DFT results

r²SCAN+U gives CrMgF$_6$ (space group R$\bar{3}$) (calculated at 600 K) a 3rd-order/2nd-order force ratio in percent for thermal displacements with classical statistics of 25, a four-phonon share of heat-carrying phonon scattering in per cent of 22 and a percent of lattice heat conduction due to interband phonon tunneling of 21. r2SCAN meta-GGA predicts that ScZn$_2$BiO$_6$ (space group R3) has a stiffness coefficient c$_{15}$ of 3.0 GPa.